(2×1) Si(100) with H on every dimer atom, one each, etch step (*Ge)2(*SiH)SiH + HCl(g) → (*Ge)2SiHCl + *SiH2 (HCl breaking the Si-Si dimer bond; Ge in place of two of the site's Si neighbours), 1.18 nm² cell by rev-vdW-DF2//r2SCAN+rVV10 (remark: r2SCAN+rVV10 missed its lab check on barriers) → reaction barrier with respect to the adsorbed reactant 1.20 eV, transition-state energy relative to the separated reactants 1.06 eV, reverse reaction barrier 1.98 eV, Ea,overall (largest rise from any state to a later one) 1.20 eV